Formula & Space group & System & Method & Ionization potential (semilocal DFT) [eV] & Electron affinity at the semilocal level [eV] \\
\hline
NbIO$_6$ & R$\bar{3}$, #148 & (11$\bar{2}$0) face & r2SCAN+rVV10 & 8.47 & 6.23 \\
InSnF$_3$ & P4/nmm, #129 & (001) face, against: Si & r2SCAN+rVV10 & 5.94 & 2.54 \\
Nb$_6$Mo$_3$O$_{18}$(SeO$_3$)$_4$(SeO$_4$)$_2$ & C2, #5 & (001) face & r2SCAN+rVV10 & 9.06 & 6.06 \\
alphaII-vanadyl phosphate & - & (001) face & r2SCAN+rVV10 & 7.95 & 6.11 \\